With rev-vdW-DF2, we obtain for the AlBr* → Al* + Br* step on the (111) surface of Al₃Sc with mixed Al/Sc termination (remark: this method missed its lab check) an activation barrier from the adsorbed reactant of 0.13 eV and an energy of the transition state relative to the gas-phase reactant of -1.90 eV.

Calculations on the reaction Ru(cymene)* → Ru* + cymene* on Ru(10-11) (cymene: p-cymene) with optB88-vdW//rev-vdW-DF2 (remark: the same calculation in rev-vdW-DF2 missed its lab check; the path may rise further; only an estimate, as no saddle converged) yield an activation barrier from the adsorbed reactant of 1.14 eV.